First-principles data

Rb2NaGaSb2 (space group No. 72); r²SCAN+rVV10; valence-band separation Ev1 − Ev2 0.06 eV